We ran LDA on Hf2S8SnZr (P-42m) (under an applied pressure of 5 GPa) and found that its average electron effective mass is 0.24 m₀.
When BiNaS2 (R-3m) is calculated with GGA-PBE, the average electron effective mass is 0.24 m₀.